First-principles data

| crystal | system | functional | remark | result |
|---|---|---|---|---|
| CCHCHCC adsorbed on Ir(211) already carrying 3.7 O adatoms per square nanometre | 1.09 nm² cell | rev-vdW-DF2 | - | shortest bond from adsorbate C to surface Ir 2.02 Å; longest C-C bond length within the adsorbate 1.43 Å; C-H bond length within the adsorbate 1.09 Å |
| reaction Rh(C2H4)2(Cp)* + O* → Rh(C2H4)2* + cyclo[CH(O)CHCHCHCH]* on Rh(111) precovered with 5.1 O per nm² | 1.57 nm² cell | harmonic transition-state theory on rev-vdW-DF2 | this method missed its lab check on clean surfaces' barriers; only an estimate, as no saddle converged; may be too fast, as any rise to the separated fragments isn't counted | log10 of the forward rate constant in s⁻¹ (200 °C, per site at unit coverages) -0.9; log10 of the forward rate constant in s⁻¹ (300 °C, per site at unit coverages) 1.6; log10 of the forward rate constant in s⁻¹ (400 °C, per site at unit coverages) 3.3 |